Calculated properties

## a-In-Zn-O (cation ratio In:Zn = 2:1), In atom (bonded to 6 O; 3.00 Å from the defect) at interstitial H (charge -1; as a hydroxyl; nearest metals Zn at 2.5 Å, Zn at 2.7 Å, In at 2.7 Å, In at 3.0 Å and In at 3.0 Å)
r²SCAN results
remark: such values missed their lab check, which had only other elements; a learned potential made the glass; the structure isn't a minimum in HSE06; it may ionize in a larger cell; metals trap two of the electrons, and in HSE06 such forms are almost never as stable as charge +1; includes a lasting rearrangement of the glass
¹¹⁵In nuclear quadrupole coupling constant (C_Q): 148 MHz
electric field gradient asymmetry parameter: 0.87